First-principles data

* amorphous phase of ZnSnO3, reaction Zn-O + H2O → Zn-OH + H-O of one molecule with one Zn-O bond, a single representative Zn–O bond, 2.06 Å, whose attacked Zn has 5 O nearest neighbours and whose leaving O has 2 Sn and 2 Zn at angles of 104°, 109° and 110° to it, with the molecule next to the bond prior to reaction: r2SCAN+rVV10 (remark: a learned potential made the glass; other bonds change too) Bader charge of the attacked Zn 1.34 e, Bader charge of the leaving O -1.27 e, Bader charge of the molecule's O -1.33 e, Bader charge of the transferred H 0.64 e